Calculations on an O atom (bonded to 1 Ga and 2 Zn; to 1 In, 1 Ga and 2 Zn without the defect; 2.61 Å from the defect) at an O vacancy holding one H (charge -1; as H on metal; the missing O was bonded to 1 Ga and 2 Zn; nearest metals Ga at 1.8 Å, Zn at 2.1 Å, Zn at 2.6 Å, In at 2.9 Å and Ga at 3.1 Å) in a-InGaZnO4 at a low density of 5.53 g/cm³ with DFT (r2SCAN) (remark: such values missed their lab check; a learned potential made the glass; the structure isn't a minimum in HSE06; it may ionize in a larger cell; metals trap two of the electrons, and in HSE06 such forms are almost never as stable as charge +1; includes a lasting rearrangement of the glass) yield a quadrupole coupling C_Q of ¹⁷O of 4.28 MHz and a field-gradient asymmetry η of 0.45. With LAK on r2SCAN geometries, we obtain for an O atom (bonded to 1 In, 1 Ga and 2 Zn at 1.96 to 2.21 Å) in a-InGaZnO (In:Ga:Zn = 2:3:1) (defect-free, quenched sample 2) (remark: such values missed their lab check; a learned potential made the glass) a quadrupole coupling C_Q of ¹⁷O of -2.11 MHz. With DFT (r2SCAN), we obtain for an O atom (bonded to 2 In and 2 Zn; 2.99 Å from the defect) at interstitial H (charge -1; as H on metal; nearest metals Zn at 1.7 Å, Zn at 1.7 Å, Zn at 2.6 Å, Zn at 2.6 Å and Zn at 2.7 Å) in amorphous ternary oxide containing indium and zinc in a mole ratio of 1 to 3 (remark: such values missed their lab check; a learned potential made the glass; usually not the lowest form at this charge) a quadrupole coupling C_Q of ¹⁷O of -2.82 MHz and a field-gradient asymmetry η of 0.83. Calculations on an O atom (bonded to 3 In and 1 Ga at 1.89 to 2.37 Å) in a-InGaZnO (In:Ga:Zn = 3:1:2) (defect-free, quenched sample 2) with LAK on r2SCAN geometries (remark: such values missed their lab check; a learned potential made the glass; the sign means little, as η is near 1) yield a quadrupole coupling C_Q of ¹⁷O of 2.35 MHz. Calculations on an O atom (bonded to 4 In at 2.09 to 2.26 Å) in amorphous In-Ga-Zn oxide (In:Ga:Zn = 10:1:1) (defect-free, quenched sample 2) with HSE06 on r2SCAN geometries (remark: such values missed their lab check; a learned potential made the glass) yield a quadrupole coupling C_Q of ¹⁷O of 1.23 MHz. With DFT (r2SCAN), we obtain for an O atom (bonded to 4 In; to 3 In and 1 Zn without the defect; 2.59 Å from the defect) at an O vacancy holding two H (charge 0; as two H on metals; the missing O was bonded to 3 In and 1 Zn; nearest metals In at 2.0 Å, In at 2.5 Å, Zn at 2.5 Å, In at 2.7 Å and In at 2.8 Å) in amorphous In-Ga-Zn oxide (In:Ga:Zn = 5:1:3) (remark: such values missed their lab check; a learned potential made the glass; includes a lasting rearrangement of the glass) a quadrupole coupling C_Q of ¹⁷O of 3.88 MHz and a field-gradient asymmetry η of 0.56. Calculations on an O atom (bonded to 2 Ga and 2 Zn; to 2 Ga and 1 Zn without the defect; 3.01 Å from the defect) at an O vacancy (charge 0; the missing O was bonded to 1 Ga and 2 Zn; nearest metals Ga at 1.5 Å, Zn at 1.6 Å, Zn at 2.6 Å, Ga at 2.9 Å and Zn at 3.7 Å) in a-InGaZnO (In:Ga:Zn = 1:3:6) with HSE06 on r2SCAN geometries (remark: such values missed their lab check; a learned potential made the glass; includes a lasting rearrangement of the glass) yield a quadrupole coupling C_Q of ¹⁷O of 2.02 MHz. Calculations on an O atom (bonded to 1 In and 2 Ga; to 2 In and 2 Ga without the defect; 2.79 Å from the defect) at an O vacancy holding two H (charge 0; as two H on metals; the missing O was bonded to 1 In, 1 Ga and 2 Zn; nearest metals Zn at 2.0 Å, Zn at 2.0 Å, Ga at 2.5 Å, In at 2.8 Å and Zn at 3.1 Å) in amorphous In-Ga-Zn oxide (In:Ga:Zn = 2:1:2) with HSE06 on r2SCAN geometries (remark: such values missed their lab check; a learned potential made the glass; includes a lasting rearrangement of the glass) yield a quadrupole coupling C_Q of ¹⁷O of 5.10 MHz. Calculations on an O atom (bonded to 3 In and 1 Zn; 2.53 Å from the defect) at an O vacancy (charge 0; the missing O was bonded to 1 In, 1 Ga and 1 Zn; nearest metals Zn at 1.5 Å, Ga at 1.7 Å, In at 2.7 Å, Zn at 3.2 Å and Zn at 3.4 Å) in amorphous In-Ga-Zn oxide (In:Ga:Zn = 5:1:6) with LAK on r2SCAN geometries (remark: such values missed their lab check; a learned potential made the glass; it may ionize in a larger cell) yield a quadrupole coupling C_Q of ¹⁷O of 1.47 MHz. With HSE06 on r2SCAN geometries, we obtain for an O atom (bonded to 1 In, 1 Ga and 2 Zn; 2.91 Å from the defect) at an O vacancy (charge 0; the missing O was bonded to 1 Ga and 2 Zn; nearest metals Ga at 1.5 Å, Zn at 1.6 Å, Zn at 2.0 Å, Zn at 3.5 Å and Zn at 3.6 Å) in amorphous In-Ga-Zn oxide (In:Ga:Zn = 1:1:2) (remark: such values missed their lab check; a learned potential made the glass) a quadrupole coupling C_Q of ¹⁷O of 2.00 MHz.